According to r2SCAN meta-GGA, AcGa2Si2 in I4/mmm has a bulk modulus of 74 GPa.
According to r2SCAN meta-GGA, Si7O2N7H3 in P1 has a volume of 12.8 Å³/atom.
According to r2SCAN meta-GGA, Li2GeIrO6 in R3 has a density of 6.11 g/cm³ and a cohesive energy of 4.63 eV/atom.
According to r2SCAN+U, SrMnO2 in Cmc21 has a magnetic moment of 0.00 μB/atom.